Simulation summary

[r²SCAN] Re on Ti's site in amorphous Ti47N33O20, mean over sites (remark: not checked against measurements; a learned potential made the glass; the electronic state varies in some hops; sites were chosen for an easy hop of the host's atom): hopping barrier to a neighbouring vacant Ti site = 1.81 eV, activation energy offset from titanium self-diffusion by vacancy hopping (migration energy difference minus vacancy binding energy) = 0.86 eV